Mo3P4O14 [P-1, #2] was studied in r²SCAN, where its shear modulus equals 39 GPa and its Young's modulus equals 103 GPa.
InCd2CuSe4 [I-42m, #121] was studied in r2SCAN+rVV10, where its shear modulus equals 18 GPa and its Young's modulus equals 49 GPa.
TaTi4O2 [P63/mmc, #194] was studied in r²SCAN, where its formation energy equals -1.6 eV per atom.
Sc3HfOs8 [P3m1] was studied in r²SCAN, where its density equals 15.38 g/cm³, its cohesive energy equals 7.37 eV/atom and its states at Fermi level equals 0.848 per eV per atom.
Within r²SCAN, the (010) facet of Ni2Zr2Hf [Pnnm, #58] (non-spin-polarized) is found to have a work function of 3.1 eV.
Within r²SCAN, Mg3TeO6 [C2/c] is found to have a shear modulus of 53 GPa and a Young's modulus of 140 GPa.
Ru4Y5Te5 [P4/n, #85] was studied in r2SCAN+rVV10, where its net magnetic moment equals 0.0 μB per atom.
Bi15Co13Zr15 [R3m, #160] was studied in r²SCAN, where its shear modulus equals 65 GPa and its Young's modulus equals 167 GPa.
Al9Ac2 [I4/mmm, #139] was studied in r²SCAN, where its density equals 4.82 g/cm³, its energy above competing phases equals 20 meV/atom, its cohesive energy equals 3.88 eV/atom and its states at Fermi level equals 0.43 per eV per atom.
MgCuAgSiTe3Se [P1, #1] was studied in r2SCAN+rVV10, where its calculated band gap equals 1.3 eV.
Within r²SCAN, the (011) facet of Ti3Al3La5O18 [P-1, #2] is found to have a surface energy of 1.2 J/m².
Within HSE, Ba2PO4I [I4/mcm, #140] is found to have a calculated band gap of 4.6 eV.
Within RPBE, the (110) facet of monoclinic CoGe (non-spin-polarized) is found to have a work function of 4.6 eV.
The (001) surface of Cs3InO3 [Cmce] was studied in r²SCAN (remark: on (001), nearest to Cs and O), where its barrier to splitting adsorbed H2 in r2SCAN equals 0.04 eV and its transition-state energy for splitting H2 in r2SCAN equals -0.10 eV.
In3ZnPd4 [P4/mmm, #123] was studied in r²SCAN, where its adsorption energy of CH3 by r2SCAN equals 1.04 eV.
LaAsO3 [P21/c, #14] was studied in HSE, where its net magnetic moment equals 0.0 μB per atom.
Within r²SCAN, the (100) facet of GaPtSe [P21/c, #14] is found to have an ionization potential of 5.5 eV.
Al8Tc9Ge10 [I4mm, #107] was studied in GGA-PBEsol, where its density equals 7.98 g/cm³, its energy above competing phases equals 15 meV/atom and its states at Fermi level equals 0.20 per eV per atom.
Within r²SCAN, Ta5CrS4 [Aem2, #39] is found to have a formation energy of -0.7 eV per atom.
Within r2SCAN+rVV10, BaCu2O2 [I41/amd] is found to have a density of 6.08 g/cm³, an energy above competing phases of 7 meV/atom and a cohesive energy of 4.76 eV/atom.
Within r²SCAN, Sc4Hf3Zr2C6N2HF [R3m, #160] is found to have a volume of 12 Å³ per atom.
In experiments on BaO (Fm-3m), the formation enthalpy is -132.3 kcal/mol (298 K). Within r²SCAN, rock-salt BaO is found to have a formation energy of -2.8 eV per atom.
Within r²SCAN, Li2BeSiSe4 [Pc] is found to have a density-of-states mass of the electrons of 2.12 mₑ, a density-of-states mass of the holes of 1.12 mₑ, an electrons' least distance to the next band, among the states near their edge of 0.00 eV, an electron mass in the lightest direction of 0.60 mₑ, an electron mass in the heaviest direction of 1.95 mₑ and a distance from the electrons' edge to the other spin's of 0.00 eV.
TiYO2N [P212121, #19] was studied in HSE, where its calculated least direct gap equals 2.96 eV and its calculated band gap with spin-orbit coupling equals 2.96 eV.
Within r²SCAN, AlGaSiS4 [I222, #23] is found to have a net magnetic moment of 0.0 μB per atom.
Mg3In2AlP3Se2S [Pmc21] was studied in HSE, where its calculated band gap equals 2.5 eV.
Sn2RbCsI5Br [Pmc21, #26] was studied in r2SCAN+rVV10, where its formation energy equals -1.1 eV per atom.
Within GGA-PBEsol, Cu2CoLa2 [Cmcm, #63] is found to have a volume of 20 Å³ per atom.
The (0001) facet of Ag3Cs3Sb2 [R-3m, #166] was studied in r2SCAN+rVV10 (remark: may be polar), where its surface energy equals 0.4 J/m².
Within the study of a defect (r2SCAN+rVV10, against HSE06's band edges), Zn on Ga's site in GaC2H6TeCl [P1] is found to have a defect's formation energy in mid-gap, under the growth that favours it of 0.53 eV.
The (001) facet of ThCr2Si2-type Co2SmSi2 (different cut, spin-unpolarized) was studied in r²SCAN, where its work function equals 2.1 eV.
Within HSE, PdZnO2 [P42/mmc, #131] is found to have a formation energy of -1.0 eV per atom.